DFT results

r²SCAN run on Zr₃Ti₂Mn₃ (#160) finished: magnetic moment per atom = 0.00 Bohr magnetons per atom
r²SCAN run on GaAlAsP (#160) finished: magnetic moment per atom = 0.00 Bohr magnetons per atom
r²SCAN run on BaMn₃S₄ (#28) finished: magnetic moment per atom = 0.00 Bohr magnetons per atom
r²SCAN run on Co₅Pd₃ (#123) (remark: the magnetic order is undecided) finished: magnetic moment per atom = 1.32 Bohr magnetons per atom
r²SCAN run on YMnAl₄ (#216) finished: magnetic moment per atom = 0.00 Bohr magnetons per atom
r²SCAN run on Lu₂Fe₃CoSi₄ (#129) finished: magnetic moment per atom = 0.73 Bohr magnetons per atom
r²SCAN run on MgTaO₃ (#2) finished: magnetic moment per atom = 0.00 Bohr magnetons per atom
r²SCAN+U run on Mo₄Tc₆O₂₇ (#164) finished: magnetic moment per atom = 0.07 Bohr magnetons per atom
HSE06 run on Ba2AlSi2O7Cl (P4bm) finished: magnetic moment per atom = 0.00 Bohr magnetons per atom
HSE06+D3 run on NiScAlS₄ (#62) finished: magnetic moment per atom = 0.00 Bohr magnetons per atom
r²SCAN run on Al₂CrTe₄ (#164) (remark: the magnetic order is undecided) finished: magnetic moment per atom = 0.57 Bohr magnetons per atom
r²SCAN run on Cu₂Au₄O₃ (#38) (remark: the magnetic order is undecided) finished: magnetic moment per atom = 0.06 Bohr magnetons per atom
r²SCAN+U run on ZnWO₃ (#12) (remark: the magnetic order is undecided) finished: magnetic moment per atom = 0.00 Bohr magnetons per atom
r²SCAN+rVV10 run on Bi₂TeSe₅ (#164) finished: magnetic moment per atom = 0.00 Bohr magnetons per atom
r²SCAN run on LaBiO₄ (#14) finished: magnetic moment per atom = 0.00 Bohr magnetons per atom
PBEsol run on Nb5Fe4Pd (C2/m) finished: magnetic moment per atom = 0.43 Bohr magnetons per atom
r²SCAN+U run on K2Mn(CO3)2(O2) (P-1) finished: magnetic moment per atom = 0.00 Bohr magnetons per atom
r²SCAN+rVV10 run on La₂CoN₂ (#139) (remark: the magnetic order is undecided) finished: magnetic moment per atom = 0.00 Bohr magnetons per atom
r²SCAN run on tantalum(II) oxide (#221) finished: magnetic moment per atom = 0.00 Bohr magnetons per atom
r²SCAN run on SrCr₃Si (#59) (remark: the magnetic order is undecided) finished: magnetic moment per atom = 0.11 Bohr magnetons per atom
r²SCAN+rVV10 run on Li₂Ba₄MgIrO₆F₆ (#139) finished: magnetic moment per atom = 0.00 Bohr magnetons per atom
HSE06 run on Ta3WMoB5O20 (I41md) (remark: the magnetic order is undecided) finished: magnetic moment per atom = 0.00 Bohr magnetons per atom
r²SCAN run on SrCu₄O₃ (#12) finished: magnetic moment per atom = 0.00 Bohr magnetons per atom
r²SCAN run on Ta4CuC (C2/m) finished: magnetic moment per atom = 0.00 Bohr magnetons per atom